As measured, SnS (Pnma) has a hole mass of 0.95 m_e (orthorhombic, density-of-states). When alpha-SnS (Pnma, #62) is calculated with r2SCAN meta-GGA, the hole effective mass in the heaviest direction is 5.71 m₀, the VB1–VB2 splitting at the VBM is 0.11 eV, the smallest vertical gap to the next band up among states near the conduction band edge is 0.65 eV, the minimum energy spacing between the highest and second-highest valence bands near the band edge is 0.00 eV and the maximum electron or hole effective mass over all directions is 5.71 m₀.

We ran r2SCAN meta-GGA on S2 Sn1 Sr1 (Fd-3m, #227) and found that its hole effective mass in the heaviest direction is 0.71 m₀, its VB1–VB2 splitting at the VBM is 0.32 eV, its smallest vertical gap to the next band up among states near the conduction band edge is 0.49 eV, its minimum energy spacing between the highest and second-highest valence bands near the band edge is 0.23 eV and its maximum electron or hole effective mass over all directions is 0.71 m₀.

We ran r2SCAN meta-GGA on TlFeO2 (I-42d) and found that its hole effective mass in the heaviest direction is 9.93 m₀, its VB1–VB2 splitting at the VBM is 0.44 eV, its smallest vertical gap to the next band up among states near the conduction band edge is 0.27 eV and its minimum energy spacing between the highest and second-highest valence bands near the band edge is 0.21 eV.

We ran r2SCAN+rVV10 on β-MnS (F-43m, #216) and found that its hole effective mass in the heaviest direction is 3.77 m₀, its VB1–VB2 splitting at the VBM is 0.35 eV, its smallest vertical gap to the next band up among states near the conduction band edge is 0.63 eV and its minimum energy spacing between the highest and second-highest valence bands near the band edge is 0.00 eV.

When Ge3 Se1 Te2 (P3m1, #156) is calculated with r2SCAN meta-GGA, the hole effective mass in the heaviest direction is 0.93 m₀, the m*_DOS,h is 1.36 m₀, the VB1–VB2 splitting at the VBM is 0.55 eV, the minimum energy spacing between the highest and second-highest valence bands near the band edge is 0.41 eV and the electron Fermi surface complexity factor is 8.7.

When H1 P1 Si2 (Pnma, #62) is calculated with r2SCAN meta-GGA, the hole effective mass in the heaviest direction is 2.87 m₀, the m*_DOS,h is 1.68 m₀, the VB1–VB2 splitting at the VBM is 0.07 eV, the minimum energy spacing between the highest and second-highest valence bands near the band edge is 0.00 eV and the mean in-plane effective mass of electrons m_e* is 0.44 m₀.

We ran r2SCAN meta-GGA on Mn2 S4 Sn1 (Cmmm, #65) and found that its hole effective mass in the heaviest direction is 1.29 m₀, its VB1–VB2 splitting at the VBM is 0.18 eV, its smallest vertical gap to the next band up among states near the conduction band edge is 1.66 eV and its minimum energy spacing between the highest and second-highest valence bands near the band edge is 0.08 eV.

We ran r2SCAN+rVV10 on chalcopyrite AgAlTe2 and found that its hole effective mass in the heaviest direction is 0.70 m₀, its VB1–VB2 splitting at the VBM is 0.20 eV, its smallest vertical gap to the next band up among states near the conduction band edge is 0.41 eV, its minimum energy spacing between the highest and second-highest valence bands near the band edge is 0.12 eV, its absolute CBM offset between spin channels is 0.00 eV and its magnitude of the exchange splitting of the valence band edge is 0.00 eV.

When Mn1 Na1 P1 (P4/nmm, #129) is calculated with r2SCAN+rVV10, the hole effective mass in the heaviest direction is 19.65 m₀, the VB1–VB2 splitting at the VBM is 0.00 eV, the smallest vertical gap to the next band up among states near the conduction band edge is 0.00 eV, the minimum energy spacing between the highest and second-highest valence bands near the band edge is 0.00 eV, the absolute CBM offset between spin channels is 0.00 eV and the magnitude of the exchange splitting of the valence band edge is 0.00 eV.

We ran r2SCAN+rVV10 on Br2 Ge2 Se1 (Pmn2_1, #31) (remark: or more) and found that its hole effective mass in the heaviest direction is 50 m₀.

When Ge1 In1 S3 (R-3, #148) is calculated with r2SCAN+rVV10, the hole effective mass in the heaviest direction is 1.01 m₀, the VB1–VB2 splitting at the VBM is 0.86 eV, the smallest vertical gap to the next band up among states near the conduction band edge is 1.10 eV, the minimum energy spacing between the highest and second-highest valence bands near the band edge is 0.66 eV, the absolute CBM offset between spin channels is 0.00 eV and the magnitude of the exchange splitting of the valence band edge is 0.00 eV.

When P2 Si3 (Imma, #74) is calculated with r2SCAN meta-GGA, the hole effective mass in the heaviest direction is 6.21 m₀, the VB1–VB2 splitting at the VBM is 0.69 eV, the smallest vertical gap to the next band up among states near the conduction band edge is 0.51 eV, the minimum energy spacing between the highest and second-highest valence bands near the band edge is 0.53 eV, the absolute CBM offset between spin channels is 0.00 eV and the magnitude of the exchange splitting of the valence band edge is 0.00 eV.